| compound | space group | method | mean atomic volume [A^3/atom] |
|---|---|---|---|
| Cd4HgS5 | Imm2, No. 44 | Stillinger-Weber (force field) | 25 |